{"formula": "Cl2 Cs1 Cu1 F1", "sg": "I4/mmm", "xc": "r2SCAN+U+rVV10", "Cl quadrupolar coupling constant C_Q (absolute value) [MHz]": 35.2, "highest-frequency Cl NQR line [MHz]": 17.7, "V_zz(F) [×10²¹ V/m²]": 13.0, "EFG asymmetry parameter η at the F site": 0.00}